Q: What does r²SCAN give for YHf2WRe5 [Cmcm]?
A: The bulk modulus is 245 GPa.

Q: What does r²SCAN give for InScRb2Se4 [R-3m, rhombohedral]?
A: The bulk modulus is 42 GPa.

Task: estimate the GGA-PBEsol result for MgCu2Si2 [I4/mmm].
Answer: bulk modulus 109 GPa

Q: What does r2SCAN+rVV10 give for TlNa3F6 [P21/c, monoclinic]?
A: The bulk modulus is 45 GPa.

Q: What does r²SCAN give for Zn12La2Ba2Na [I4/mmm, tetragonal]?
A: The bulk modulus is 28 GPa.

Q: What does r²SCAN give for BeLa2O4 [I4/mmm, tetragonal]?
A: The bulk modulus is 176 GPa.

Q: What does r²SCAN give for TiTbSi [P4/nmm, tetragonal]?
A: The bulk modulus is 93 GPa.

Task: estimate the r2SCAN+rVV10 result for ScLa3S [P4/nmm, tetragonal].
Answer: bulk modulus 43 GPa

Task: estimate the r2SCAN+rVV10 result for γ′-V2O5 [Pnma, orthorhombic].
Answer: bulk modulus 37 GPa
Measurements on V2O5 (Pmmn) find a bulk modulus of 50 GPa.

Task: estimate the DFT-LDA result for Rb2Te3 [Immm, orthorhombic].
Answer: bulk modulus 23 GPa

Task: estimate the r²SCAN result for Fe3Ni9Zn2P7 [P-6].
Answer: bulk modulus 146 GPa

Task: estimate the r²SCAN result for Zn7MgLi24P4 [P3m1, trigonal].
Answer: bulk modulus 40 GPa

Q: What does r2SCAN+U give for AlBe3CuO5 [P63mc, hexagonal]?
A: The bulk modulus is 207 GPa.

Q: What does r2SCAN+U give for CdAlO2 [R-3m]?
A: The bulk modulus is 151 GPa.

Q: What does r2SCAN+rVV10 give for SrTh2SiBiSb [P3m1, trigonal]?
A: The bulk modulus is 61 GPa.

Q: What does r²SCAN give for PdLaSb [P63mc, hexagonal]?
A: The bulk modulus is 83 GPa.